1. Nb<sub>6</sub>TaZr (Amm2), under +1.2% shear between [001] and [010]: PET-OMAD-S (machine-learned potential) total energy per atom referenced to zero strain 0.115 meV/atom, shearing stress (τ) 0.152 GPa
2. La<sub>2</sub>O<sub>9</sub>SiZr<sub>2</sub> (C2/m): DFT-r2SCAN formation energy -3.65 eV atom⁻¹
3. Fe<sub>6</sub>PdPt (P-6m2): DFT-r2SCAN formation energy -0.03 eV atom⁻¹
4. MnPt (P4/mmm), (100) in-plane biaxial strain of +3%: AM05 (remark: doubtful: the run may have ended in a false, metastable or unconverged electronic or spin state) average DOS within approximately ±0.4 eV of the Fermi level 0.612 states/eV per atom